Computed values

PdNa2C2 (P-3m1) was studied in DD-r²SCANH with spin-orbit coupling, where its DD-r2SCANH minimum direct gap minus fundamental gap equals 0.12 eV. Within DD-r²SCANH with spin-orbit coupling, In4CaP4 (P-3m1) is found to have a DD-r2SCANH minimum direct gap minus fundamental gap of 0.00 eV. ZrO2 (Pca21) was studied in DD-r²SCANH with spin-orbit coupling, where its DD-r2SCANH minimum direct gap minus fundamental gap equals 0.13 eV. NASICON-type TlTi2P3O12 was studied in DD-r²SCANH with spin-orbit coupling, where its DD-r2SCANH minimum direct gap minus fundamental gap equals 0.03 eV. LuAgS2 (I41md) was studied in DD-r²SCANH with spin-orbit coupling, where its DD-r2SCANH minimum direct gap minus fundamental gap equals 1.39 eV. Within DD-r²SCANH with spin-orbit coupling, SrBaAs2 (P63/mmc) is found to have a DD-r2SCANH minimum direct gap minus fundamental gap of 0.00 eV. Within DD-r²SCANH with spin-orbit coupling, beta-InSe (P63/mmc) is found to have a DD-r2SCANH minimum direct gap minus fundamental gap of 0.00 eV. Within DD-r²SCANH with spin-orbit coupling, Pb2BO3I (P321) is found to have a DD-r2SCANH minimum direct gap minus fundamental gap of 0.17 eV. double perovskite NbInBa2O6 was studied in DD-r²SCANH with spin-orbit coupling, where its DD-r2SCANH minimum direct gap minus fundamental gap equals 0.06 eV. Within DD-r²SCANH with spin-orbit coupling, ZnOHBr (Pna21) is found to have a DD-r2SCANH minimum direct gap minus fundamental gap of 0.00 eV. Within DD-r²SCANH with spin-orbit coupling, AlTaO4 (I41md) is found to have a DD-r2SCANH minimum direct gap minus fundamental gap of 0.01 eV. Rb2PbCr2O8 (R-3m) was studied in DD-r²SCANH with spin-orbit coupling, where its DD-r2SCANH minimum direct gap minus fundamental gap equals 0.13 eV. Sr2H2IBr (P21/m) was studied in DD-r²SCANH with spin-orbit coupling, where its DD-r2SCANH minimum direct gap minus fundamental gap equals 0.00 eV. Within DD-r²SCANH with spin-orbit coupling, LiCdBSe3 (Cc) is found to have a DD-r2SCANH minimum direct gap minus fundamental gap of 0.12 eV. W3Nb5Li5O24 (R3) was studied in DD-r²SCANH with spin-orbit coupling, where its DD-r2SCANH minimum direct gap minus fundamental gap equals 0.01 eV. VCs3O4 (Imm2) was studied in DD-r²SCANH with spin-orbit coupling, where its DD-r2SCANH minimum direct gap minus fundamental gap equals 0.00 eV. Sn2BaI6 (P-31m) was studied in DD-r²SCANH with spin-orbit coupling, where its DD-r2SCANH minimum direct gap minus fundamental gap equals 0.00 eV. Li5PaO5 (C2/m) was studied in DD-r²SCANH with spin-orbit coupling, where its DD-r2SCANH minimum direct gap minus fundamental gap equals 0.00 eV. Nb2CsO5F (Cc) was studied in DD-r²SCANH with spin-orbit coupling, where its DD-r2SCANH minimum direct gap minus fundamental gap equals 0.20 eV. Within DD-r²SCANH with spin-orbit coupling, RbTaB6O12 (R-3c) is found to have a DD-r2SCANH minimum direct gap minus fundamental gap of 0.00 eV. YAB (YAl3B4O12) was studied in DD-r²SCANH with spin-orbit coupling, where its DD-r2SCANH minimum direct gap minus fundamental gap equals 0.04 eV. Cs2ZrF6 (P-3m1) was studied in DD-r²SCANH with spin-orbit coupling, where its DD-r2SCANH minimum direct gap minus fundamental gap equals 0.00 eV. Within DD-r²SCANH with spin-orbit coupling, Rb2BrCl5 (R-3m) is found to have a DD-r2SCANH minimum direct gap minus fundamental gap of 0.21 eV. Cu2Li2Na2Se3 (I4mm) was studied in DD-r²SCANH with spin-orbit coupling, where its DD-r2SCANH minimum direct gap minus fundamental gap equals 0.00 eV.